Calculated properties

SiH2Cl2 adsorbed on GaAs(110), with one OH on each top Ga and one H on each top As, coverage 0.74 per nm², intact by r²SCAN+rVV10 (remark: the surface is metastable, as it has a lower form; at best metastable, as a reacted form is lower in r2SCAN+rVV10) => shortest adsorbate–surface Si–O distance 1.88 angstrom, shortest donor-H-to-acceptor distance in O-H···Cl hydrogen bonds from the surface 2.26 angstrom, largest Δd(Si-Cl) on adsorption 0.180 angstrom, largest Δd(Si-H) on adsorption 0.013 angstrom